Formula, System, Functional, Remark, Molecular ΔE_ads (negative for binding) [eV]
"dehydrated a-SiO2 (1.4 free OH nm⁻², strained and exposed Si)", "tricarbonyl(trimethylenemethane)ruthenium adsorbed on a full inhibitor layer of butanethiol (bound by BuSH → C4H9S* + H*; 0.7 per nm²), cell footprint 1.45 nm²", optB88-vdW//r2SCAN+rVV10, not checked against measurements; one patch of a glass that a learned potential made; the slab has a lower form, -0.86
bare (100) face of TiN, "bis(N,N'-diisopropylacetamidinato)cobalt adsorbed, cell footprint 1.78 nm²", rev-vdW-DF2//r2SCAN+rVV10, not checked against measurements; the adsorbed molecule has a nearly broken bond, -2.87
amorphous HfO2 with 6.7 OH per nm², "(dimethylamino)dimethyl(3,3,3-trifluoropropyl)silane adsorbed, 1.19 nm² cell", optB88-vdW//r2SCAN+rVV10, not checked against measurements; one patch of a glass that a learned potential made, -1.43
bare (111) face of copper, "bis(ethylcyclopentadienyl)ruthenium adsorbed on a full inhibitor layer of 1-hexene (bound by BuCHCH2 → C6H11* + ½ H2; 2.7 per nm²), cell footprint 1.48 nm²", optB88-vdW//r2SCAN+rVV10, not checked against measurements, -1.10
a-MoO3 surface (4.1 OH nm⁻²) representing the native oxide of molybdenum, "tetrakis(dimethylamido)hafnium adsorbed on a full inhibitor layer of pyridine (bound by pyridine → C5H4N* + H*; 2.0 per nm²), less one molecule per cell,, cell footprint 1.46 nm²", r2SCAN+rVV10, not checked against measurements; one patch of a glass that a learned potential made, -1.38
bare (110) face of tungsten, "(cyclopentadienyl)tris(dimethylamido)hafnium adsorbed on a full inhibitor layer of (dimethylamino)dimethyl(octyl)silane (bound by SiMe2(nOct)(NMe2) → SiC11H26N* + CH3*; 1.3 per nm²), cell footprint 1.48 nm²", optB88-vdW//r2SCAN+rVV10, not checked against measurements, -1.21
"Ru(0001), with a full layer of H in fcc hollows", "MoF6 adsorbed, 1.01 nm² cell", r2SCAN+rVV10, not checked against measurements; a structure isn't fully relaxed, -0.60